[HSE06//r²SCAN+rVV10] HF/Si(100) at a coverage of 5.1 HF per nm², starting from the clean p(2×2) buckled-dimer surface, removal of one surface atom as SiF4(g), 1.18 nm² cell (remark: not checked against measurements; a rebuilt layer, which a real surface needn't reach; an upper bound): energy required for removal at the least strongly held site found, any ligands being taken from the surface = 2.03 eV